DFT results

Compound; Space group; System; Theory; Electron affinity (EA) [eV]
Sc2Te3; Immm, No. 71; (010) surface plane, 14.4 Å film; r²SCAN; 4.4